When a (10-10) slab of wurtzite cadmium selenide (14.9-Å-thick slab) is calculated with DFT (LDA) (remark: doubtful: it includes the strain energy of another functional's geometry), the surface energy per unit area is 0.38 J/m^2.

We ran spline MEAM (force field) on a (110) slab of molybdenum (11.1-Å-thick slab) and found that its surface energy per unit area is 2.62 J/m^2. In experiments on Mo (Im-3m), the mean surface energy is 2.6 J/m².

We ran DFT (PBE) on a (11-20) slab of hexagonal MoRu (P-6m2, No. 187) (9.6-Å-thick slab) (remark: doubtful: it includes the strain energy of another functional's geometry) and found that its surface energy per unit area is 2.62 J/m^2.

We ran DFT (PBE) on a (111) slab of L12 TiZn3 (8.9-Å-thick slab) (remark: doubtful: it includes the strain energy of another functional's geometry) and found that its surface energy per unit area is 1.35 J/m^2.

When a (100) slab of monoclinic TiMoSi2 (P2_1/m, No. 11) (9.7-Å-thick slab) is calculated with DFT (PBEsol), the surface energy per unit area is 1.85 J/m^2.

When a (100) slab of orthorhombic In2GaAs3 (Imm2, No. 44) (4.2-Å-thick slab) is calculated with DFT (PBE) (remark: doubtful: it includes the strain energy of another functional's geometry), the surface energy per unit area is 0.36 J/m^2.

We ran MACE-MPA-0+D3(BJ) (machine-learned potential) on a (11-20) slab of trigonal lanthanum yttrium oxide (P3m1, No. 156) (3.8-Å-thick slab) and found that its surface energy per unit area is 1.22 J/m^2.

When the (001) surface of CoFe (Imma) (15.9 Å film) is calculated with PET-OMat-S (machine-learned potential), the surface energy per unit area is 2.27 J/m^2.

We ran WC on the (110) surface of RuCoAl2 (P4/mmm) (8.2 Å film) (remark: doubtful: it includes the strain energy of another functional's geometry) and found that its surface energy per unit area is 2.44 J/m^2.

When a (010) slab of orthorhombic NaCoF4 (Cmmm, No. 65) (7.1-Å-thick slab) is calculated with PET-OMat-S (machine-learned potential), the surface energy per unit area is 0.15 J/m^2.

When a (11-20) slab of rhombohedral ZnAl (R-3m, No. 166) (5.7-Å-thick slab) is calculated with PBE+D3 (remark: doubtful: it includes the strain energy of another functional's geometry), the surface energy per unit area is 1.16 J/m^2.

When the (001) surface of monoclinic HfO2 (P21/c) (5.2 Å film) is calculated with DFT (LDA) (remark: doubtful: it includes the strain energy of another functional's geometry), the surface energy per unit area is 1.75 J/m^2.

When a (11-20) slab of rhombohedral Y2ClF (R3m, No. 160) (5.5-Å-thick slab) is calculated with PET-MAD-S 1.6 (machine-learned potential), the surface energy per unit area is 0.73 J/m^2.

We ran PET-OMat-S (machine-learned potential) on a (10-10) slab of hexagonal TaMn2 (P6_3/mmc, No. 194) (8.2-Å-thick slab) and found that its surface energy per unit area is 2.93 J/m^2.

When a (010) slab of orthorhombic TiTaMo2 (Imm2, No. 44) (4.4-Å-thick slab) is calculated with DFT (PBEsol), the surface energy per unit area is 2.71 J/m^2.

We ran DFT (PBEsol) on a (11-20) slab of rhombohedral VGe2Sb (R3m, No. 160) (5.4-Å-thick slab) and found that its surface energy per unit area is 0.70 J/m^2.

When a (10-10) slab of delta-AuSn (15.0-Å-thick slab) is calculated with DFT (PBE), the surface energy per unit area is 0.65 J/m^2.

We ran DFT (PBEsol) on a (0001) slab of h-BN-type magnesia (10.6-Å-thick slab) (remark: doubtful: it includes the strain energy of another functional's geometry) and found that its surface energy per unit area is 0.93 J/m^2. Experimentally, MgO (Fm-3m) has a mean surface energy of 1.04 J/m² (powder, smoke particles, heat of solution).

We ran DFT (r2SCAN) on a (010) slab of B27 titanium monosilicide (3.6-Å-thick slab) and found that its surface energy per unit area is 2.04 J/m^2.

We ran PET-OMat-S (machine-learned potential) on a (010) slab of orthorhombic ordered CaSn0.5Ge0.5 (Amm2, No. 38) (4.7-Å-thick slab) and found that its surface energy per unit area is 0.70 J/m^2.

We ran PET-OMat-S (machine-learned potential) on a (001) slab of tetragonal CoCu2 (I4/mmm, No. 139) (5.5-Å-thick slab) and found that its surface energy per unit area is 1.60 J/m^2.

We ran DFT (PBE) on a (110) slab of thortveitite-type cadmium pyroarsenate (11.1-Å-thick slab) and found that its surface energy per unit area is 0.35 J/m^2.

We ran DFT (LDA) on a (001) slab of monoclinic CoPdSi2 (P2_1, No. 4) (13.8-Å-thick slab) (remark: doubtful: it includes the strain energy of another functional's geometry) and found that its surface energy per unit area is 1.75 J/m^2.

We ran vdW-DF-cx on the (100) surface of HfTiO4 (Pmn21) (7.8 Å film) (remark: doubtful: it includes the strain energy of another functional's geometry) and found that its surface energy per unit area is 0.60 J/m^2.

We ran DFT (LDA) on the (11-20) surface of wurtzite CdS (P63mc) (12.6 Å film) and found that its surface energy per unit area is 0.55 J/m^2.

When a (010) slab of monoclinic V2TaMoC4 (C2/m, No. 12) (7.5-Å-thick slab) is calculated with DFT (PBEsol), the surface energy per unit area is 3.30 J/m^2.

When a (100) slab of tetragonal ordered In0.25Ga0.25Al0.5N (I-4, No. 82) (6.8-Å-thick slab) is calculated with DFT (PBE) (remark: doubtful: it includes the strain energy of another functional's geometry), the surface energy per unit area is 2.46 J/m^2.

We ran DFT (PBEsol) on a (110) slab of tetragonal YScInN3 (I4mm, No. 107) (9.4-Å-thick slab) and found that its surface energy per unit area is 0.97 J/m^2.

We ran DFT (PBEsol) on the (001) surface of rock-salt GeC (Fm-3m) (8.7 Å film) and found that its surface energy per unit area is 0.84 J/m^2.

When the (11-20) surface of Al2NP (R3m) (8.6 Å film) is calculated with PBE+D3 (remark: doubtful: it includes the strain energy of another functional's geometry), the surface energy per unit area is 0.65 J/m^2.

We ran DFT (LDA) on the (110) surface of TiNiCu (I4mm) (6.5 Å film) and found that its surface energy per unit area is 2.12 J/m^2.

When a (001) slab of orthorhombic Ta2NbC3 (Immm, No. 71) (14.2-Å-thick slab) is calculated with DFT (PBEsol), the surface energy per unit area is 3.72 J/m^2.